{"compound": "HfO2", "space_group": "Pca21", "system": "(Si_Hf + C_O) complex, charge -1, spin 1/2, on the O site with 4 Hf at a mean 2.18 Å, about C1 symmetry, nucleus: O with 1 Si at 1.69 Å and 2 Hf at 2.07 to 2.24 Å, 2.64 Å from the atom with the most spin", "method": "r2SCAN on HSE06 geometries", "remark": "this charge is never the stable one; the electron may be partly the host's own", "quadrupole coupling eQVzz/h of ¹⁷O [MHz]": 3.26, "net spin on the atom (in its Voronoi cell) [electrons]": 0.032}